Computed values

With PBEsol with spin–orbit coupling, we obtain for hafnium triiodide (HfI₃) (P6₃/mcm, no. 193) a ΔSC of 0.035 meV, a London penetration depth λL of 100 nm, a coherence length in the superconducting state of 1600 nm, a γ (with electron-phonon mass enhancement) of 7.2 mJ/(K² mol of formula units), a sum of the spin-up and spin-down DOS at the Fermi energy of 0.53 per eV per atom and a Drude plasma frequency of 2.3 eV.
Calculations on rock-salt cadmium telluride (Fm-3m, no. 225) with PBEsol with spin–orbit coupling yield a ΔSC of 0.73 meV, a relative variation of the superconducting energy gap Δ of 81 %, a London penetration depth λL of 67 nm, a coherence length in the superconducting state of 77 nm, a γ (with electron-phonon mass enhancement) of 5.8 mJ/(K² mol of formula units) and a sum of the spin-up and spin-down DOS at the Fermi energy of 0.61 per eV per atom.
With r²SCAN, we obtain for Nb4NiSi (P4/mcc) a ΔSC of 0.60 meV, a relative variation of the superconducting energy gap Δ of 34 %, a London penetration depth λL of 91 nm, a coherence length in the superconducting state of 48 nm, a γ (with electron-phonon mass enhancement) of 21 mJ/(K² mol of formula units) and a sum of the spin-up and spin-down DOS at the Fermi energy of 0.93 per eV per atom.
Calculations on N₄YZr₄ (I4/m, no. 87) with r²SCAN yield a ΔSC of 0.61 meV, a relative variation of the superconducting energy gap Δ of 96 %, a London penetration depth λL of 60 nm, a coherence length in the superconducting state of 120 nm, a γ (with electron-phonon mass enhancement) of 11 mJ/(K² mol of formula units) and a sum of the spin-up and spin-down DOS at the Fermi energy of 0.32 per eV per atom.
With GGA-PBEsol, we obtain for B₃Nb (C2/c, no. 15) a ΔSC of 0.11 meV, a London penetration depth λL of 49 nm, a coherence length in the superconducting state of 780 nm, a γ (with electron-phonon mass enhancement) of 2.9 mJ/(K² mol of formula units), a sum of the spin-up and spin-down DOS at the Fermi energy of 0.22 per eV per atom and a Drude plasma frequency of 4.8 eV.
Calculations on AlHfPt (P-62m, no. 189) with PBEsol with spin–orbit coupling yield a ΔSC of 0.29 meV, a relative variation of the superconducting energy gap Δ of 76 %, a London penetration depth λL of 86 nm, a coherence length in the superconducting state of 140 nm, a γ (with electron-phonon mass enhancement) of 6.3 mJ/(K² mol of formula units) and a sum of the spin-up and spin-down DOS at the Fermi energy of 0.54 per eV per atom.
With r²SCAN, we obtain for LaPdCuGe2 (I-4m2) a ΔSC of 0.028 meV, a London penetration depth λL of 43 nm, a coherence length in the superconducting state of 4100 nm, a γ (with electron-phonon mass enhancement) of 5.9 mJ/(K² mol of formula units), a sum of the spin-up and spin-down DOS at the Fermi energy of 0.36 per eV per atom and a Drude plasma frequency of 5.4 eV.
Calculations on In₂NTi₂ (R-3m, no. 166) with r²SCAN yield a ΔSC of 0.54 meV, a relative variation of the superconducting energy gap Δ of 120 %, a London penetration depth λL of 66 nm, a coherence length in the superconducting state of 98 nm, a γ (with electron-phonon mass enhancement) of 11 mJ/(K² mol of formula units) and a sum of the spin-up and spin-down DOS at the Fermi energy of 0.56 per eV per atom.
With r²SCAN, we obtain for Mg₂Tl (P-62m, no. 189) a ΔSC of 0.12 meV, a London penetration depth λL of 47 nm, a coherence length in the superconducting state of 980 nm, a γ (with electron-phonon mass enhancement) of 3.7 mJ/(K² mol of formula units), a sum of the spin-up and spin-down DOS at the Fermi energy of 0.34 per eV per atom and a Drude plasma frequency of 5.2 eV.
With r²SCAN, we obtain for Si₆Sr (Cmcm, no. 63) a ΔSC of 0.15 meV, a relative variation of the superconducting energy gap Δ of 80 %, a London penetration depth λL of 51 nm, a coherence length in the superconducting state of 740 nm, a γ (with electron-phonon mass enhancement) of 6.2 mJ/(K² mol of formula units) and a sum of the spin-up and spin-down DOS at the Fermi energy of 0.26 per eV per atom.
With r²SCAN, we obtain for Ga₆LaPt (P4/mmm, no. 123) a ΔSC of 0.064 meV, a London penetration depth λL of 50 nm, a coherence length in the superconducting state of 1700 nm, a γ (with electron-phonon mass enhancement) of 7.6 mJ/(K² mol of formula units), a sum of the spin-up and spin-down DOS at the Fermi energy of 0.28 per eV per atom and a Drude plasma frequency of 4.8 eV.
Calculations on MoPt2-type Pt₂W with PBEsol with spin–orbit coupling yield a ΔSC of 0.074 meV, a London penetration depth λL of 41 nm, a coherence length in the superconducting state of 1100 nm, a γ (with electron-phonon mass enhancement) of 5.8 mJ/(K² mol of formula units), a sum of the spin-up and spin-down DOS at the Fermi energy of 0.58 per eV per atom and a Drude plasma frequency of 5.7 eV.